We ran HSE06 on Ba2Nb2O7 (Cmcm) and found that its E_f is -3.00 eV atom⁻¹.
Measurements on B6P (R-3m) find a formation enthalpy of -129.7 kJ/mol (298 K, from white phosphorus; uncertainty up to 25 kcal/mol; assumed Debye temperature used, vapour equilibrium). When rhombohedral B6P (R-3m) is calculated with r2SCAN+rVV10, the E_f is -0.33 eV atom⁻¹.
We ran r2SCAN on TiNb2C2 (C2/c) and found that its E_f is -0.70 eV atom⁻¹.
We ran r2SCAN+rVV10 on tetragonal Ba2MgZr3O9 (P4/mmm) and found that its E_f is -3.37 eV atom⁻¹.
When tetragonal Ba2Nb5O9 (P4/mmm) is calculated with PBEsol, the E_f is -2.67 eV atom⁻¹.
When hexagonal Sc2MgN (P6_3/mmc) is calculated with r2SCAN, the E_f is -1.07 eV atom⁻¹.
When cubic SmGa (Fm-3m) (treated as non-magnetic) is calculated with r2SCAN, the E_f is -0.33 eV atom⁻¹.
When SrCu2O2 (I41/amd) is calculated with r2SCAN+U, the E_f is -1.61 eV atom⁻¹.
When K2ZrO3 (Pnma) is calculated with r2SCAN, the E_f is -2.70 eV atom⁻¹.
We ran r2SCAN on rhombohedral Ca15ZnAl24O52 (R3m) and found that its E_f is -3.24 eV atom⁻¹.
We ran r2SCAN on rhombohedral BaRh12Si6 (R-3m) and found that its E_f is -0.77 eV atom⁻¹.
We ran r2SCAN on cubic Ta2NbRu (Fm-3m) and found that its E_f is -0.29 eV atom⁻¹.